When Bi2Sn2Au3(110) (space group No. 12) (4.0 Å film) is calculated with r2SCAN, the calculated bandgap is 0.00 eV.
When RuFe8Si15 (space group No. 107) is calculated with r2SCAN+SOC, the electronic DOS in a window of about ±0.4 eV centered on the Fermi energy is 0.369 states/eV per atom.